Computed values

DFT (LDA) gives γ-Fe2SiO4 a mean density of states in a window of roughly ±0.4 eV centred on EF of 0.418 states/eV per atom, a spin polarization ratio near the Fermi energy of -88.46 % and a maximum local spin moment of 3.523 Bohr magnetons. Experiment gives Fe2SiO4 (olivine, Pnma) an ordered moment of 3.9 μB (for Fe, Fe II site, neutron diffraction).

DFT-PBEsol predicts that the Al4BSb5(100) surface [No. 44] (4.2 Å thick film) has a CBM depth below vacuum of 3.92 eV.

DFT-PBE gives HfTi2C3 [No. 71] a computed E_gap of 0.00 eV.

DFT-PBE gives the SiGe5(100) surface [No. 119] (film thickness: 8.0 Å, termination: H) an E_vac − E_VBM of 4.42 eV.

PET-OMat-S (machine-learned potential) predicts that PbSiGe2 [No. 160] (remark: without LO-TO splitting) has a maximum zone-center phonon frequency (no LO-TO splitting) of 347 cm-1.

DFT-PBE gives O_N (site 3 of 6) in HfZr4TiN6 [No. 8] (substituted fraction x = 1/18) a mean density of states in a window of roughly ±0.4 eV centred on EF of 0.312 states/eV per atom.

DFT-PBEsol predicts that the (11-20) surface of CoAuSi4 [R-3m] (3.9 Å film) has a workfunction of 4.65 eV.

PBE+D3(BJ) predicts that a 2D sheet of AlCl3 [No. 12] (2L) has an E_vac − E_VBM of 7.83 eV.

DFT-PBEsol predicts that a (100) film of MnFeB2 (about 7 Å thick (on the ordered crystal's own axes), with Os for the outermost Fe) has a mean nearest-neighbour (NN) spacing of 1.950 Å, a vertical height h between the lowest and highest atoms of 6.013 Å and a separation between a replacement atom and the closest atom in the rest of the thin film of 2.104 Å.

DFT-PBEsol predicts that InGaAl2Se5S [No. 6] has an E_f of -0.64 eV atom⁻¹.

DFT-PBE gives V_C^{×} (next to 2 Ta and 4 Ti) in TiTaC2 [No. 123] (32-atom simulation cell, with respect to the elemental phases) a formation energy of 0.68 eV.

SevenNet-l3i5+D3(BJ) (machine-learned potential) predicts that Ga3AlSb4 [No. 8] has a G_Hill of 16.49 GPa, an E_Hill of 43.98 GPa, a Poisson's ratio (Voigt–Reuss–Hill average) of 0.333, an empirically predicted hardness HV of 2.491 GPa, a speed of sound (longitudinal, polycrystalline) of 3.511 km/s and a polycrystalline transverse sound velocity of 1.756 km/s.